rev-vdW-DF2 gives AbC AcB-stacked antiparallel bilayer PtSe2 (ε_xx = ε_yy = +4%, atomic planes listed from the bottom, A/B/C for anions and a/b/c for cations) (remark: not checked against measurements) a valence band maximum relative to the vacuum above of -5.237 eV and a conduction band minimum relative to the vacuum above of -4.907 eV.